{"formula": "SnPbSi4Ge6", "sg": "Pm", "xc": "DFT (PBE)", "density of states within about 0.4 eV of the Fermi level [states/eV per atom]": 0.063}
{"formula": "tetragonal YBa2Cu3O6", "case": "C substitutional on O (CO) (6-fold site), 16.7% C", "xc": "r2SCAN meta-GGA", "density of states within about 0.4 eV of the Fermi level [states/eV per atom]": 0.361}
{"formula": "triclinic In2BAlSb4", "sg": "P1", "xc": "DFT (PBEsol)", "density of states within about 0.4 eV of the Fermi level [states/eV per atom]": 0.107}
{"formula": "trigonal Hf4TiS2Se8", "sg": "P3m1", "case": "neutral Ti antisite on the Hf site (TiHf) (site 1 of 4), 45-atom cell", "xc": "r2SCAN+D3(BJ)", "remark": "doubtful", "density of states within about 0.4 eV of the Fermi level [states/eV per atom]": 0.096}